Computed values

Q: What does r2SCAN+rVV10 give for GaSnBi (space group Pnma)?
A: The mass density is 8.13 g cm⁻³, the energy above the convex hull of competing phases is 158 meV per atom, the cohesive energy is 2.86 eV atom⁻¹ and the density of states at the Fermi level is 0.48 per eV per atom.